Calculated properties

Crystal; Space group; Case; Functional; Remark; Result
tetragonal Ru-Ir-Ni-Al compound Ru3IrNiAl5; No. 99; Pt substitutional on Ni, site fraction 1/4; HSE; -; density of states within about 0.4 eV of the Fermi energy 0.290 states/eV per atom
orthorhombic titanium vanadium carbide (Ti3VC3); No. 63; (001) face, film thickness 4.3 Å; HSE; -; calculated E_gap 0.00 eV
ZnSnSiO5; Amm2; neutral Zn-on-Sn antisite, 48-atom cell; r²SCAN; -; "total spin moment m_s of the cell 1.999 μB; highest spin moment of any atom 0.473 μB"
Y2RhPt5; Pbam; neutral Pt vacancy (site 2 of 3), 32-atom cell, from the pure elements; BLYP; doubtful: it includes the strain energy of another functional's geometry; formation enthalpy 1.02 eV
rhombohedral strontium iodide; No. 166; two-dimensional structure, 1L; LDA; -; electron affinity χ 3.04 eV
(11-20)-oriented rhombohedral In3Al2P4Sb surface; No. 160; film thickness 8.3 Å; r²SCAN; -; surface energy γ 0.68 J m-2
CdZn5S5Se; Cm; neutral Se-on-S antisite (site 3 of 5), 36-atom cell, from the pure elements; SevenNet-l3i5 (machine-learned potential); -; formation enthalpy 0.19 eV
rhombohedral Ba-La compound BaLa3; No. 166; -; AM05; -; formation energy 0.07 eV atom⁻¹
Ti2Si2MoC5; R3m; neutral C vacancy (next to 1 Mo and 3 Si), 40-atom cell, from the pure elements; mBEEF; doubtful: it includes the strain energy of another functional's geometry; formation enthalpy 1.55 eV
9R-barium ruthenate; -; S substitutional on O (site 2 of 2), site fraction 1/18; SevenNet-l3i5 (machine-learned potential); -; substitution energy 2.10 eV
YCoRuGe2; I-4m2; (100) surface, 4.0 Å film; rev-vdW-DF2; -; work function φ 4.56 eV
RuRh3; I4/mmm; -; r²SCAN; -; density of states within about 0.2 eV of the Fermi energy 1.125 states/eV per atom
AuInBi; P3m1; Zn substituting for In (site 1 of 3), 1 in 12; optB88-vdW; doubtful: it includes the strain energy of another functional's geometry; substitution energy 0.27 eV
tetragonal Nb4N3; -; -; r2SCAN+rVV10; -; density of states within about 0.4 eV of the Fermi energy 0.376 states/eV per atom
MnFeAl2; I-4m2; (100) surface, 7.2 Å film; MACE-MPA-0 (machine-learned potential); -; surface energy γ 1.90 J m-2
Hf2Zr7; P-62m; (10-10) surface, 7.5 Å film; r2SCAN+SOC; -; work function φ 4.12 eV
tetragonal ZrNbSi2As2; No. 99; neutral interstitial Si, 24-atom supercell; MS-B86bl; -; density of states within about 0.4 eV of the Fermi energy 0.314 states/eV per atom
HgZn2S3; P21; (110) surface, 3.8 Å film; r²SCAN; -; surface energy γ 0.30 J m-2
(100)-oriented tetragonal W-Zn-Al compound WZnAl2 surface; No. 119; film thickness 3.7 Å; LDA; -; density of states within about 0.2 eV of the Fermi energy 0.741 states/eV per atom
(100)-oriented orthorhombic Ta-Nb-Ni compound TaNbNi surface; No. 70; film thickness 5.0 Å; r²SCAN; -; work function φ 4.28 eV
Fe5CoPt4; Pmmm; (110) surface, 4.3 Å film; vdW-DF2; -; work function φ 5.21 eV
RbAgSiF6; P312; neutral O interstitial, 27-atom cell; r²SCAN; -; largest atomic shift in the host crystal 0.671 angstrom
chalcopyrite zinc tin phosphide; No. 122; Zr substitutional on Sn, site fraction 1/8; HSE; doubtful: it includes the strain energy of another functional's geometry; substitution energy -0.93 eV
UV2O6; P-31m; Ga substituting for V, 1 in 6; HISS; -; "total spin moment m_s of the cell 10 μB; highest spin moment of any atom 1.444 μB"
Zr5FeSb3; P63/mcm; -; GGA-PBEsol; -; "unit cell dimension a 8.549 angstrom; c-axis lattice parameter 5.718 angstrom"
(110)-oriented tetragonal Ti-Mn-Al compound TiMnAl2 surface; No. 123; film thickness 5.9 Å; SOGGA; -; "density of states within about 0.2 eV of the Fermi energy 0.988 states/eV per atom; spin polarisation near the Fermi level -12.86 %; highest spin moment of any atom 3.346 μB"
tetragonal Ti-Zn-In compound TiZnIn2; No. 123; -; HSE12s; -; "elastic constant C33 166.4 GPa; elastic constant C44 47.53 GPa; Voigt-Reuss-Hill Poisson ratio ν_VRH 0.263"
HfZrS2Te2; -; Sc substitutional on Hf in a sheet, site fraction 1/6; GGA-PBEsol; -; work function φ 5.17 eV
MgZrRuRh; F-43m; Mn substituting for Rh, 1 in 8; PBEsol+DMFT; -; "largest long-lived d-shell local moment in the paramagnetic state 3.275 μB; largest instantaneous d-shell moment m_inst 3.462 μB"
Ag12GaSn3; P4/mmm; neutral Ag vacancy (site 1 of 5), 32-atom cell; r²SCAN; -; density of states within about 0.4 eV of the Fermi energy 0.307 states/eV per atom
Bi2Sb4SeTe8; -; neutral Te-on-Bi antisite (next to 2 Se and 4 Te) in a sheet, 30-atom supercell; SG4; doubtful; work function φ 4.54 eV
trigonal Ba2SrPb2Nb4O15; No. 156; -; MACE-MPA-0 (machine-learned potential); doubtful: the cell and its end members may not have kept one structure; Ba3Pb2Nb4O15–Sr3Pb2Nb4O15 mixing energy (P3m1 endmembers as reference) -0.387 meV per atom